Computed values

- MoSnSe3Te in Pm: SOGGA11 DOS near E_F (about ±0.2 eV) 0.537 states/eV per atom
- CdSr2O2I2 in C2/m: DFT-PBEsol Cd-site bond length averaged over the 2 nearest neighbours 2.058 Å
- Ti2PbBaO6 in Cm: DFT-r2SCAN Pb-site bond length averaged over the 12 nearest neighbours 2.834 Å
- Ni4Co3 in R3, +1.5% [1-100]/[0001] shear strain: DFT-PBEsol average nearest-neighbor distance 2.425 Å, minimum distance from Ni to its nearest neighbors 2.421 Å, maximum distance from Ni to its first-shell neighbors 2.470 Å
- Cu7Au in Fm-3m: WC average volume per atom 12.2 Å^3/atom
- HfCaN2 in P4/nmm: MACE-MPA-0 (machine-learned potential) formation enthalpy -1.48 eV atom⁻¹
- C18H4F4N4O4 in P-1: r2SCAN+D4 average volume per atom 11.0 Å^3/atom
- WMoNb2O10 in P-4m2: DFT-r2SCAN DOS near E_F (about ±0.4 eV) 0.297 states/eV per atom
- Ca4Hf3RuO12 in P4/mmm: DFT-PBEsol net spin moment 0.09 μ_B/atom
- Al10Pt2WMoNb2 in Fmm2: SCAN+rVV10 DOS near E_F (about ±0.4 eV) 0.416 states/eV per atom
- Hg4CdZnS2Se4 in Cm, under biaxial strain of +1.5% in the (100) plane: vdW-DF2 calculated band gap 0.00 eV
- RhNiSi3Ge in P21/m: DFT-PBEsol average volume per atom 14.5 Å^3/atom
- CrZn3O6 in R3: MACE-MPA-0 (machine-learned potential) average volume per atom 10.5 Å^3/atom
- Tl2GeClBr3 in Immm: DFT-r2SCAN direction-averaged hole mass m_h (harmonic mean) 0.144 mₑ, median photon energy hν for optical transitions 5.060 eV
- AcLaBa2O4I2 in Pm, ordering with Amm2 symmetry, 53% of pairs unlike: DFT-HSE06 calculated band gap 4.68 eV
- SiO2 in I41/amd: DFT-PBEsol E − E(C2/m) 16.21 meV atom⁻¹